First-principles data

With r²SCAN-D4//ωB97X-D3(BJ), we obtain for the gas-phase abstraction Ir(MeCp)(chd) + O → Ir(cyclo[C(CH2)CHCHCHCH])(chd) + OH (chd: 1,3-cyclohexadiene) (remark: the same calculation in ωB97M-V missed its lab check on transition metals' reaction enthalpies) a reaction enthalpy at 298 K of -72.8 kJ/mol.